r2SCAN+rVV10 run on MgCp2 adsorbed on bare Si(100), with buckled dimers (p(2×2)), 0.85 intact molecules per nm² (remark: this method missed its lab check; partly dissociated, with a bond stretched by over 18%) finished: adsorption energy (negative if bound) = -2.13 eV
r2SCAN + Boltzmann transport with a constant mean free path run on Ca2Pt2Cd (Immm), r2SCAN structure, axes a < b < c (remark: not checked against measurements) finished: transverse orbital magnetoresistance Δρ/ρ (averaged over three axes, with field times mean free path at 100 T nm) = 0.77 %, transverse orbital magnetoresistance Δρ/ρ (averaged over three axes, with field times mean free path at 1000 T nm) = 26 %, longitudinal orbital magnetoresistance Δρ/ρ (averaged over three axes, with field times mean free path at 100 T nm) = 0.28 %, longitudinal orbital magnetoresistance Δρ/ρ (averaged over three axes, with field times mean free path at 1000 T nm) = 7.7 %